r²SCAN+rVV10 run on C7H5CdN3S2 [P21/c] finished: conduction-band density-of-states effective mass = 16 m₀, effective conduction band density of states (300 K) = 1.7e+21 cm⁻³, energy separation to the next conduction band = 0.00 eV, hole effective mass = 7.8 m₀, hole DOS effective mass = 9.5 m₀, effective density of states for holes at T = 300 K = 7.4e+20 cm⁻³
r²SCAN+rVV10 run on C7H18Br2N4OPdS [P-1] finished: Pd–Br nearest-neighbor distance = 2.51 Å
r²SCAN+rVV10 run on In5P3Te3 [Pmm2] finished: calculated E_g (with SOC) = 0.00 eV
r²SCAN+rVV10 run on Br7Ga3Hf [Cm] finished: energy above the convex hull = 80 meV atom⁻¹, cohesive energy per atom = 3.35 eV/atom, theoretical density = 4.63 g/cm3, DFT+SOC formation energy = -0.973 eV/atom
r2SCAN meta-GGA run on ordered IrGa0.25Al0.75 [P4/mmm] finished: imaginary dielectric function ε_2 (interband only) at 3 eV = 12, imaginary dielectric function ε_2 (interband only) at 5 eV = 8.0
r2SCAN meta-GGA run on BaMg2PtIn [I4mm] finished: average volume of barium atoms by Bader partitioning = 27.8 Å³, average volume of magnesium atoms by Bader partitioning = 8.9 Å³, average volume of platinum atoms by Bader partitioning = 42.9 Å³, average volume of indium atoms by Bader partitioning = 42.7 Å³
r2SCAN meta-GGA run on Au4In2La3 [C2/m] finished: elastic constant C46 = -13.5 GPa
r2SCAN meta-GGA run on Mg2Pd5Zn5 [C2/m] finished: imaginary dielectric function ε_2 (interband only) at 3 eV = 7.9, imaginary dielectric function ε_2 (interband only) at 5 eV = 5.6
r2SCAN meta-GGA run on AuO [P21/c] finished: energy above the convex hull = 11 meV atom⁻¹, cohesive energy per atom = 3.24 eV/atom, theoretical density = 11.99 g/cm3, DFT+SOC formation energy = -0.119 eV/atom
r2SCAN meta-GGA run on La2RuSn4 [Amm2], 99Ru Mössbauer spectrum finished: isomer shift (IS) at the Ru site relative to Ru metal = -0.49 mm/s, nuclear quadrupole coupling constant of ruthenium = -0.27 mm/s, ruthenium electric field gradient (V_zz) = -3.45 ×10²¹ V/m², ruthenium electric field gradient (EFG) asymmetry parameter = 0.23
r²SCAN+rVV10 run on Cl2OTa [C2/m] finished: m_h* (6° from a*) = 17 m₀, hole mass along the b-axis = 19 m₀, m* of holes at 6° from the c-axis = 23 m₀
r²SCAN+rVV10 run on C9H14GdN3O10 [P-1] finished: average volume of nitrogen atoms by Bader partitioning = 12.1 Å³, average volume of hydrogen atoms by Bader partitioning = 4.3 Å³, average volume of gadolinium atoms by Bader partitioning = 13.9 Å³, average volume of carbon atoms by Bader partitioning = 6.0 Å³, average volume of oxygen atoms by Bader partitioning = 16.8 Å³